Calculations on Fe2MnPd [No. 225] with vdW-DF-cx yield a magnetic moment of 2.0 Bohr magnetons per atom.

With BEEF-vdW, we obtain for MnRh2Ge4 [P4/mmm] a ΔH_f of -0.2 eV per atom.

With HSE06 hybrid DFT, we obtain for Rb8SeSTe2 [No. 10] an effective mass of electrons of 0.32 m_e.

Calculations on AgCuS [Cmcm] with PBEsol+D3 (remark: doubtful: it relaxed to a cell whose proportions differ from the given one's by over 8%; without LO-TO splitting) yield a highest phonon wavenumber at q = 0 (without LO–TO splitting) of 333 cm^-1.

Calculations on 1T-HfS2 [No. 164] (-2% uniaxial deformation along [0001]) with CHGNet 0.3.0+D3(BJ) (machine-learned potential) yield an E_strain of 0.805 meV per atom and a uniaxial stress (tension positive) of -0.666 GPa.

With PET-OMat-S (machine-learned potential), we obtain for MgZn2SeTe2 [P3m1] a bulk modulus of 42 GPa.

With GAM, we obtain for Mg2PSb3 [No. 36] a polycrystalline shear modulus in the Voigt-Reuss-Hill approximation of 14.52 GPa, an E_Hill of 37.90 GPa, a Hill-averaged Poisson ratio of 0.305, a longitudinal sound velocity v_l (polycrystalline) of 3.704 km/s and a speed of sound (shear waves, polycrystal) of 1.963 km/s.

With r2SCAN meta-GGA, we obtain for ZnGa2GeO6 [No. 187] a volume per atom of 11 Å^3/atom.

With GGA-PBEsol, we obtain for NbMn3Ga2C2 [No. 156] (AFM, alternating (11-20) planes) a DOS near E_F (about ±0.4 eV) of 0.812 states/eV per atom, a maximum local spin moment of 1.730 μ_B and an energy referenced to the solution from a ferromagnetic initial guess of 84.42 meV per Mn atom.

Calculations on HfZrI4Cl2 [No. 5] (-1% (001) biaxial strain) with DFT-LDA yield an E_strain of 0.835 meV per atom and a mean biaxial stress (tension positive) of -0.302 GPa.

Calculations on Mn4Co8Pb3Si [R-3m] with PET-OMat-S (machine-learned potential) yield a bulk modulus of 157 GPa.

Calculations on Ga2B2N3P [No. 160] with GGA-PBEsol yield a volume per atom of 10 Å^3/atom.

With SevenNet-l3i5 (machine-learned potential), we obtain for YPtAu4 [No. 216] a bulk modulus of 137 GPa.

With r2SCAN+D3(BJ), we obtain for C5FeO5 [C2/c] (+2.4% biaxial strain in the (100) plane) an effective mass of electrons of 4.13 m_e.

With HSE06 hybrid DFT, we obtain for PbS [No. 38] (+0.5% (001) biaxial strain) a computed band gap E_g of 0.7 eV. Experimentally, unstrained PbS (Fm-3m) has a band gap of 0.4 eV (bulk).

Calculations on NbAs [Pnma] (on the lattice of MoAs) with r2SCAN meta-GGA yield a DOS near E_F (about ±0.2 eV) of 0.353 states/eV per atom.